First-principles data

crystal  space group  system  functional  remark  result
adsorbate-free Ru (0001) facet  -  N atom (bonded to 2 H and C, and to Ru of the surface) of intact adsorbed (3-aminopropyl)triethoxysilane, coverage = 0.63/nm2  PBEsol ΔSCF on r2SCAN+rVV10 geometries  not checked against measurements  core-level N 1s binding-energy shift (relative to N bonded to 2 H and C in gaseous APTES, after adding the adsorbate-free surface's work function) 0.31 eV
Σ9(221)[11̄0] STGB in CsCl-type RuAl with Mn substituted for Ru  -  solute coverage of 1.25 nm⁻²  PBEsol + Landauer transport  the same calculation in r2SCAN missed its lab check on pure metals' clean boundaries; what a magnetic solute adds depends strongly on the functional; may not be converged  specific resistance, ↑ spin channel only 1.92 fΩ m²; RA of the spin-down channel alone 2.03 fΩ m²
InGaZnO₄ (amorphous, surface OH: 6.9 nm⁻²)  -  band of the O-H stretch of OH bonded to Ga and Hf (one mode per cell) at the reacting site after the step O-H* + HfCl4 → O-HfCl3* + HCl, cell area 1.2 nm²  DFT (PBEsol)  such values missed their lab check in r2SCAN+rVV10; one small patch, and a learned potential made the glass; the product may have lower forms  harmonic normal-mode frequency 3657 cm⁻¹
reaction Cu(hfac)(vtms)* → Cu(hfac)* + vtms* on Al-terminated θ-CuAl2(001) precovered with 13.7 H per nm²  -  1.83 nm² cell, hfac: hexafluoroacetylacetonate, vtms: vinyltrimethylsilane, SiC5H12  r2SCAN+rVV10//rev-vdW-DF2  the same calculation in rev-vdW-DF2 missed its lab check on clean surfaces' barriers; the surface itself rearranges; the layer rearranges into a higher form than its reference, and a lower one may exist; it may split as it lands; the barrier may be far too high, as the path may not begin at the reactant's lowest pose; the saddle has no imaginary mode on a rigid slab; may include a further rebuilding of the surface; further bonds break past the saddle  forward barrier Ea,fwd, referenced to the adsorbed reactant 1.27 eV
elemental silver  #225  interstitial chlorine atom (Clᵢ), ground-state configuration, Cl adjacent to 6 Ag  r2SCAN meta-GGA  -  Bader charge on Cl -0.56 e; Bader atomic volume of chlorine 16.4 Å³
MoSi₂(110) surface step SiCl₂F(a) → SiClF(a) + Cl(a) (tetragonal phase, Mo/Si-terminated)  -  -  optB88-vdW//rev-vdW-DF2  not checked against measurements  reaction energy relative to isolated adsorbed species, without coadsorbate interactions -0.11 eV
gas-phase ion-pair formation e⁻ + Ru(NMe2)2 → Ru(NMe2)⁻ + NMe2⁺ (rearranged) + e⁻  -  -  ωB97M-V//ωB97X-D3(BJ)  not checked against measurements; spin-contaminated  0 K thermochemical limit for the reaction 7.86 eV
hexagonal lanthanum(III) oxide  -  migration of the palladium interstitial, path: the lowest for long-range travel within one plane, charge +2  DFT (PBEsol)  not checked against measurements  E_mig 1.77 eV
diamond cubic Si  Fd-3m  Au on Si's site next to Sn on Si's site, charge +1, spin 1, about C3v symmetry  PBEsol on HSE06 geometries  the ground state is unsure  summed spin population Σρ(Au) 0.26 electrons; summed spin population Σρ(Si) 1.72 electrons; summed spin population Σρ(Sn) 0.02 electrons
Si interface diffusion at the Mo(110) ∥ TiN(111) CSL interface (Ti termination)  -  lattices matched 14:13 by surface cells, in-plane rotation 0.8°, TiN lattice strained to fit by 0.2% and -2.7%  RPBE  the same calculation in r2SCAN missed its lab check; an idealized interface; may depend on the cell's width  minimum activation energy over directions, referenced to bulk diffusion -0.21 eV; segregation-corrected activation energy difference, Qgb + E_seg − Q_bulk (easiest direction) -0.63 eV
the aqueous cleavage of the Y-O bond of YF2(H2O)-OY(OH)2(H2O) (a cluster model of Y2O3) by H3PO4  -  3 further explicit waters, etchant at 1 mol/L, a path on which the metal first binds the new group  LC-ωPBE-D3(BJ)/SMD//B3LYP-D4  this method missed its lab check; in ωB97M-V/SMD it lies below a neighboring minimum, so is no barrier from that side; includes the metal's uptake of water; the metal may hold too few waters; forms with a further bridge, which can be much lower, were left out  Gibbs free energy of TS3 (Y-O bond cleavage) relative to the separated reactants at 25 °C -139.1 kJ/mol
amorphous indium gallium oxide with an atomic In:Ga ratio of 2:1  -  Ga atom (bonded to 4 O; 3.65 Å from the defect) at an O vacancy (charge 0; the missing O was bonded to 3 In; nearest metals In at 1.7 Å, In at 2.0 Å, In at 2.2 Å, In at 3.2 Å and In at 3.3 Å)  r2SCAN meta-GGA  such values missed their lab check; a learned potential made the glass  ⁷¹Ga quadrupolar coupling constant C_Q 10.3 MHz; EFG asymmetry parameter η 0.87